First-principles data

r²SCAN run on ordered Hg0.5Zn0.5S (Pna2_1, orthorhombic) (remark: signs depend on the cell's orientation) finished: ionic Pockels coefficient r33 = 4.09 pm/V, ionic Pockels coefficient r23 = -2.97 pm/V, ionic Pockels coefficient r51 = -2.05 pm/V, ionic Pockels coefficient r42 = -1.48 pm/V, ionic Pockels coefficient r13 = -1.39 pm/V
r²SCAN run on Ca4O9P2 (P2_1, monoclinic) (remark: signs depend on the cell's orientation) finished: ionic Pockels coefficient r41 = 0.46 pm/V, ionic Pockels coefficient r22 = -0.44 pm/V, ionic Pockels coefficient r43 = -0.27 pm/V, ionic Pockels coefficient r61 = 0.10 pm/V, ionic Pockels coefficient r12 = 0.07 pm/V, ionic Pockels coefficient r63 = -0.01 pm/V
r²SCAN run on AgGaSSe (Cc, monoclinic) (remark: signs depend on the cell's orientation) finished: ionic Pockels coefficient r51 = 1.25 pm/V, ionic Pockels coefficient r42 = -1.29 pm/V, ionic Pockels coefficient r13 = 1.12 pm/V, ionic Pockels coefficient r23 = -1.21 pm/V, ionic Pockels coefficient r53 = 0.05 pm/V, ionic Pockels coefficient r31 = -0.10 pm/V
r²SCAN run on ordered Mg0.25Zn0.75S (Pm, monoclinic) (remark: signs depend on the cell's orientation) finished: ionic Pockels coefficient r11 = 0.14 pm/V, ionic Pockels coefficient r33 = -0.28 pm/V, ionic Pockels coefficient r42 = 0.29 pm/V, ionic Pockels coefficient r21 = -0.20 pm/V, ionic Pockels coefficient r23 = 0.20 pm/V, ionic Pockels coefficient r62 = -0.14 pm/V
r²SCAN run on AgBF6Pd (P1, triclinic) (remark: signs depend on the cell's orientation) finished: ionic Pockels coefficient r22 = -12.9 pm/V, ionic Pockels coefficient r42 = 5.84 pm/V, ionic Pockels coefficient r12 = -8.48 pm/V, ionic Pockels coefficient r51 = 1.50 pm/V, ionic Pockels coefficient r11 = 0.14 pm/V, ionic Pockels coefficient r62 = 1.25 pm/V
r²SCAN run on La3O12Sc4Y (Pm, monoclinic) (remark: signs depend on the cell's orientation) finished: ionic Pockels coefficient r62 = 0.50 pm/V, ionic Pockels coefficient r33 = 0.47 pm/V, ionic Pockels coefficient r11 = -0.30 pm/V, ionic Pockels coefficient r23 = -0.39 pm/V, ionic Pockels coefficient r42 = 0.34 pm/V, ionic Pockels coefficient r13 = -0.19 pm/V
r²SCAN run on KNO2 (Cm) (remark: signs depend on the cell's orientation) finished: ionic Pockels coefficient r42 = 2.22 pm/V, ionic Pockels coefficient r21 = -1.14 pm/V, ionic Pockels coefficient r62 = 1.84 pm/V, ionic Pockels coefficient r11 = -0.68 pm/V, ionic Pockels coefficient r13 = 0.28 pm/V, ionic Pockels coefficient r23 = -0.24 pm/V
r²SCAN run on GeRuSe (Pmn2_1, orthorhombic) (remark: signs depend on the cell's orientation) finished: ionic Pockels coefficient r33 = 0.88 pm/V, ionic Pockels coefficient r51 = 1.48 pm/V, ionic Pockels coefficient r13 = 0.51 pm/V, ionic Pockels coefficient r42 = 0.58 pm/V, ionic Pockels coefficient r23 = 0.54 pm/V
r²SCAN and r²SCAN+rVV10 run on F2OPt (Pca2_1, orthorhombic) (remark: signs depend on the cell's orientation) finished: ionic Pockels coefficient r13 = 0.70 pm/V, ionic Pockels coefficient r51 = -0.32 pm/V, ionic Pockels coefficient r23 = -0.19 pm/V, ionic Pockels coefficient r33 = 0.48 pm/V, ionic Pockels coefficient r42 = -0.06 pm/V
r²SCAN and r²SCAN+rVV10 run on GaTe (R3m) (remark: signs depend on the cell's orientation) finished: ionic Pockels coefficient r22 = 0.15 pm/V, ionic Pockels coefficient r33 = 0.29 pm/V, ionic Pockels coefficient r51 = 0.06 pm/V, ionic Pockels coefficient r13 = 0.06 pm/V
r²SCAN and r²SCAN+rVV10 run on Bi2S2Te (R3m, rhombohedral) (remark: signs depend on the cell's orientation) finished: ionic Pockels coefficient r33 = -6.14 pm/V, ionic Pockels coefficient r51 = -1.22 pm/V, ionic Pockels coefficient r22 = 2.61 pm/V, ionic Pockels coefficient r13 = 0.97 pm/V
r²SCAN run on O4S3Y4 (Amm2, orthorhombic) (remark: signs depend on the cell's orientation) finished: ionic Pockels coefficient r13 = 2.28 pm/V, ionic Pockels coefficient r51 = 0.33 pm/V, ionic Pockels coefficient r33 = 0.52 pm/V, ionic Pockels coefficient r42 = 0.08 pm/V, ionic Pockels coefficient r23 = -0.17 pm/V
r²SCAN run on PdRuSb2Zr2 (I-42d, tetragonal) (remark: signs depend on the cell's orientation) finished: ionic Pockels coefficient r63 = 1.45 pm/V, ionic Pockels coefficient r41 = 1.04 pm/V
r²SCAN and r²SCAN+rVV10 run on ZnIn2Te2Se2 (P1) (remark: signs depend on the cell's orientation) finished: ionic Pockels coefficient r63 = -0.87 pm/V, ionic Pockels coefficient r52 = -0.32 pm/V, ionic Pockels coefficient r41 = -0.34 pm/V, ionic Pockels coefficient r43 = -0.42 pm/V, ionic Pockels coefficient r32 = -0.26 pm/V, ionic Pockels coefficient r42 = 0.42 pm/V
r²SCAN run on GaAl3As4 (P-43m) (remark: signs depend on the cell's orientation) finished: ionic Pockels coefficient r41 = 0.66 pm/V
r²SCAN run on CaLi2O4Si (I-42m, tetragonal) (remark: signs depend on the cell's orientation) finished: ionic Pockels coefficient r63 = 0.46 pm/V, ionic Pockels coefficient r41 = 0.07 pm/V